Simulation summary

trimagnesium diphosphide [P42/nmc, #137] | r2SCAN | r.m.s. amplitude of thermal vibration of Mg along the c-axis at T = 298 K: 0.103 Å | square root of the mean-square displacement (MSD) of Mg along an axis normal to c at 298 K: 0.103 Å | r.m.s. amplitude of thermal vibration of P along the c-axis at T = 298 K: 0.090 Å | square root of the mean-square displacement (MSD) of P along an axis normal to c at 298 K: 0.091 Å
ferrous dititanate [C2/c, #15] | r2SCAN+U | rms vibrational amplitude of Fe in the a direction at 298 K: 0.083 Å | u_rms(Fe) along b at 298 K: 0.065 Å | r.m.s. amplitude of thermal vibration of Fe along the c-axis at T = 298 K: 0.078 Å | rms vibrational amplitude of Ti in the a direction at 298 K: 0.066 Å | u_rms(Ti) along b at 298 K: 0.075 Å | r.m.s. amplitude of thermal vibration of Ti along the c-axis at T = 298 K: 0.068 Å
Ca2ZrO4 [Pbam] | r2SCAN | rms vibrational amplitude of O in the a direction at 298 K: 0.075 Å | u_rms(O) along b at 298 K: 0.080 Å | r.m.s. amplitude of thermal vibration of O along the c-axis at T = 298 K: 0.072 Å
LiMnO2 [Pmmn] | r2SCAN+U | rms vibrational amplitude of O in the a direction at 298 K: 0.066 Å | u_rms(O) along b at 298 K: 0.103 Å | r.m.s. amplitude of thermal vibration of O along the c-axis at T = 298 K: 0.069 Å
magnesium metasilicate post-perovskite [Cmcm, #63] | r2SCAN | rms vibrational amplitude of O in the a direction at 298 K: 0.058 Å | u_rms(O) along b at 298 K: 0.059 Å | r.m.s. amplitude of thermal vibration of O along the c-axis at T = 298 K: 0.058 Å
MgGaAlTe4 [I-4] | r2SCAN+rVV10 | r.m.s. amplitude of thermal vibration of Te along the c-axis at T = 298 K: 0.118 Å | square root of the mean-square displacement (MSD) of Te along an axis normal to c at 298 K: 0.119 Å
AgCuAl2Te4 [I-4, #82] | r2SCAN+rVV10 | r.m.s. amplitude of thermal vibration of Te along the c-axis at T = 298 K: 0.112 Å | square root of the mean-square displacement (MSD) of Te along an axis normal to c at 298 K: 0.110 Å
tungsten(IV) oxide [P42/mnm, #136] | r2SCAN+U | r.m.s. amplitude of thermal vibration of W along the c-axis at T = 298 K: 0.046 Å | square root of the mean-square displacement (MSD) of W along an axis normal to c at 298 K: 0.054 Å | r.m.s. amplitude of thermal vibration of O along the c-axis at T = 298 K: 0.063 Å | square root of the mean-square displacement (MSD) of O along an axis normal to c at 298 K: 0.073 Å
C6H12N6O10Zn [P-1, #2] | r2SCAN+rVV10 | rms vibrational amplitude of Zn in the a direction at 298 K: 0.145 Å | u_rms(Zn) along b at 298 K: 0.126 Å | r.m.s. amplitude of thermal vibration of Zn along the c-axis at T = 298 K: 0.121 Å | rms vibrational amplitude of C in the a direction at 298 K: 0.136 Å | u_rms(C) along b at 298 K: 0.113 Å | r.m.s. amplitude of thermal vibration of C along the c-axis at T = 298 K: 0.120 Å
TiGeSb [P4/nmm] | r2SCAN | r.m.s. amplitude of thermal vibration of Ti along the c-axis at T = 298 K: 0.062 Å | square root of the mean-square displacement (MSD) of Ti along an axis normal to c at 298 K: 0.067 Å | r.m.s. amplitude of thermal vibration of Ge along the c-axis at T = 298 K: 0.073 Å | square root of the mean-square displacement (MSD) of Ge along an axis normal to c at 298 K: 0.071 Å | r.m.s. amplitude of thermal vibration of Sb along the c-axis at T = 298 K: 0.080 Å | square root of the mean-square displacement (MSD) of Sb along an axis normal to c at 298 K: 0.069 Å
Cu3In2(PO4)4 [P21/c, #14] | r2SCAN | rms vibrational amplitude of Cu in the a direction at 298 K: 0.086 Å | u_rms(Cu) along b at 298 K: 0.078 Å | r.m.s. amplitude of thermal vibration of Cu along the c-axis at T = 298 K: 0.092 Å | rms vibrational amplitude of In in the a direction at 298 K: 0.067 Å | u_rms(In) along b at 298 K: 0.069 Å | r.m.s. amplitude of thermal vibration of In along the c-axis at T = 298 K: 0.074 Å
In2AlMoO6 [R3, #146] | r2SCAN+U | r.m.s. amplitude of thermal vibration of O along the c-axis at T = 298 K: 0.075 Å | square root of the mean-square displacement (MSD) of O along an axis normal to c at 298 K: 0.068 Å
Ga2O(PO4) [P-1, #2] | r2SCAN | rms vibrational amplitude of Ga in the a direction at 298 K: 0.071 Å | u_rms(Ga) along b at 298 K: 0.093 Å | r.m.s. amplitude of thermal vibration of Ga along the c-axis at T = 298 K: 0.077 Å | rms vibrational amplitude of P in the a direction at 298 K: 0.061 Å | u_rms(P) along b at 298 K: 0.063 Å | r.m.s. amplitude of thermal vibration of P along the c-axis at T = 298 K: 0.059 Å
gamma-Nb4N3 [I4/mmm] | r2SCAN | r.m.s. amplitude of thermal vibration of Nb along the c-axis at T = 298 K: 0.063 Å | square root of the mean-square displacement (MSD) of Nb along an axis normal to c at 298 K: 0.058 Å | r.m.s. amplitude of thermal vibration of N along the c-axis at T = 298 K: 0.067 Å | square root of the mean-square displacement (MSD) of N along an axis normal to c at 298 K: 0.062 Å
CuZnRhO4 [Imma, #74] | r2SCAN | rms vibrational amplitude of Rh in the a direction at 298 K: 0.056 Å | u_rms(Rh) along b at 298 K: 0.053 Å | r.m.s. amplitude of thermal vibration of Rh along the c-axis at T = 298 K: 0.058 Å | rms vibrational amplitude of O in the a direction at 298 K: 0.073 Å | u_rms(O) along b at 298 K: 0.071 Å | r.m.s. amplitude of thermal vibration of O along the c-axis at T = 298 K: 0.075 Å
TaOI2 [C2/m, #12] | r2SCAN+rVV10 | rms vibrational amplitude of I in the a direction at 298 K: 0.105 Å | u_rms(I) along b at 298 K: 0.108 Å | r.m.s. amplitude of thermal vibration of I along the c-axis at T = 298 K: 0.095 Å